Calculations on Al4 O8 Ti1 (C2/m) with DFT-r2SCAN yield a mass per unit volume of 3.57 g/cm³, an energy relative to competing phases of 21 meV/atom and an energy of cohesion of 6.50 eV/atom.
Calculations on Bi1 La4 Te3 (I4/mmm) with DFT-r2SCAN yield a shear modulus μ of 27 GPa and a modulus of elasticity in tension of 70 GPa.